Computed values

With vdW-DF3-opt2, we obtain for GaBN₂ (space group Amm2) a V/N of 11 Å^3/atom.
With HSE06, we obtain for half-Heusler MgPdSb (space group F-43m) a calculated band gap of 0.0 eV.
With r2SCAN, we obtain for Pd₃Ag₄ (space group Immm) a density of states N(E) averaged over approximately EF ± 0.2 eV of 0.327 states/eV per atom.
Calculations on the (100) surface plane of KMnTe₂ (space group I-4m2) (8.5 Å film) with r2SCAN yield a magnetic moment per atom of 1.0 μ_B/atom.
With r2SCAN, we obtain for a slab model of the (11-20) surface of SrCaRhGa (about 11 Å thick (on the ordered crystal's own axes)) a density of states N(E) averaged over approximately EF ± 0.2 eV of 0.640 states/eV per atom.
With HSE06, we obtain for a neutral aluminum vacancy (site 4 of 5) in Sr₂GaAl₇ (space group P-4m2) (40-atom cell) a density of states N(E) averaged over approximately EF ± 0.4 eV of 0.248 states/eV per atom.
Calculations on CsPSSe2 (space group Immm) with PBEsol yield an E_f of -0.6 eV per atom.
Calculations on a nanosheet of SnPtO₄ (space group C2/m) (1 layer) with r²SCAN+D3(BJ) yield an average electron effective mass of 0.66 m0.
Calculations on La₂Pt₂PAsO₂ (space group P4mm) with r2SCAN yield a V/N of 18 Å^3/atom.
With LDA, we obtain for oxygen at the nitrogen position in Ca₃N (space group P6₃/mcm) (1 in 6) (remark: doubtful: it includes the strain energy of another functional's geometry) a substitution energy E_sub of -3.2 eV.
Calculations on AgBi₂S₃F (space group P2₁/m) with HSEsol+SOC yield a calculated minimum direct band gap of 1.367 eV.
With SCAN+rVV10, we obtain for a neutral calcium-on-palladium antisite (site 2 of 4) in Ca₂MnPd₉ (space group P4/mmm) (24-atom cell) a density of states N(E) averaged over approximately EF ± 0.4 eV of 0.575 states/eV per atom, a spin polarisation near the Fermi level of -12.59 %, a total spin moment per cell of 10.01 μ_B and a maximum spin magnetic moment on a single atom of 4.142 μ_B.